When the neutral Te_Pb defect in UPb2TeO8 in P21/c, No. 14 (simulation box of 24 atoms) is calculated with B3PW91, the computed energy separation between the highest filled and lowest empty states is 1.909 eV. We ran PBE0 on the S_O defect (site 1 of 7) in alpha-Na2Cr2O7 in P-1, No. 2 (substituted fraction x = 1/28) and found that its computed largest energy gap near the Fermi level is 3.860 eV and its computed energy separation between the highest filled and lowest empty states is 3.860 eV. We ran PBEsol on a (0001)-oriented surface of Au2Bi3 in P63/mmc, No. 194 (6.7 Å thin film) and found that its computed E_gap is 0.00 eV. When RuCoAl2 in P4/mmm, No. 123 is calculated with r2SCAN, the atomic volume is 12.4 Å3/atom.